Calculated properties

HSE06-D3(BJ)//r2SCAN+rVV10 run on Si(100)-(2×1), with one H on each dimer atom, etch step (*Si)2(*SiH)SiH → the surface without it + SiH2(g) (SiH2 leaving, with its neighbour's H), 1.18 nm² cell (remark: its k-points omit Γ, so the gap may be too wide) finished: calculated gap of the thin slab with its surface states (before the step) = 2.12 eV, highest occupied level of the slab (before the step, relative to vacuum) = -5.50 eV, lowest unoccupied level of the slab (before the step, relative to vacuum) = -3.38 eV
HSE06-D3(BJ)//r2SCAN+rVV10 run on amorphous SiO2 with a surface F coverage of 4.1 nm⁻², etch step (*O)SiF3 + HF(g) + H2O(g) → *OH + H2O(g) + SiF4(g) (HF breaking the last Si-O back bond, with H2O as the proton's relay; once the site has reacted with 2 HF), at the Si that starts bonded to F at 1.56, F at 1.57, F at 1.57 and O at 1.60 Å, whose 1.60 Å bond breaks, 1.45 nm² cell (remark: one edge is a state of the slab's back; one patch of a glass that a learned potential made; one site of one small amorphous model; the saddle covers only part of the step; the saddle may be that of another motion; the surface is metastable, as it has a lower form) finished: calculated gap of the thin slab with its surface states (at the transition state) = 7.65 eV
HSE06-D3(BJ)//r2SCAN+rVV10 run on Ge(110) with a monolayer of H (one on each outermost Ge atom), etch step (*Ge)(*GeH)2Ge• + C2F6(g) → (*Ge)(*GeH)2GeF + CF3(CF2)(g) (the dangling bond taking F from C2F6), 1.36 nm² cell (remark: its k-points omit Γ, so the gap may be too wide) finished: calculated gap of the thin slab with its surface states (before the step) = 1.15 eV, highest occupied level of the slab (before the step, relative to vacuum) = -5.03 eV, lowest unoccupied level of the slab (before the step, relative to vacuum) = -3.88 eV, calculated gap of the thin slab with its surface states (at the transition state) = 1.27 eV, calculated gap of the thin slab with its surface states (after the step, with any gaseous product gone) = 2.47 eV, highest occupied level of the slab (after the step, with any gaseous product gone, relative to vacuum) = -5.36 eV
HSE06-D3(BJ)//r2SCAN+rVV10 run on β-Si3N4(0001) functionalized with 6.0 NH2 and 6.0 NH per square nanometer, reaction N-H* + N-Ta(NH2)4* → (N)2Ta(NH2)3* + NH3 (condensation; following N-H* + TaCl5 → N-TaCl4* + HCl and then N-TaCl4* + NH3 → N-TaCl3(NH2)* + HCl and then N-TaCl3(NH2)* + NH3 → N-TaCl2(NH2)2* + HCl and then N-TaCl2(NH2)2* + NH3 → N-TaCl(NH2)3* + HCl and then N-TaCl(NH2)3* + NH3 → N-Ta(NH2)4* + HCl; the grafted Ta is bonded to one NH of the surface), 1.50 nm² cell (remark: may be largely strain) finished: calculated gap of the thin slab with its surface states (after the step, with any gaseous product gone) = 4.21 eV, highest occupied level of the slab (after the step, with any gaseous product gone, relative to vacuum) = -5.10 eV, lowest unoccupied level of the slab (after the step, with any gaseous product gone, relative to vacuum) = -0.89 eV